Crystal & Symmetry & System & Functional & Result \\
\hline
cesium iodate & R3m & - & DFT (LDA) & lowest optical phonon at the zone centre (negative if imaginary) 97.46 cm⁻¹ \\
K$_{4}$SiGeP$_{4}$ & I222 & uniaxial strain ∥ [001]: +1% & DFT (r2SCAN) & static dielectric constant 9.5 \\
Cu2AlGaSe2Te2 & C2 & - & HSEsol+SOC & bulk modulus 64 GPa \\
LuScNb$_{2}$O$_{8}$ & I$\bar{4}$m2 & - & MACE-MPA-0 (machine-learned potential) & volume 13.9 Å³ per atom \\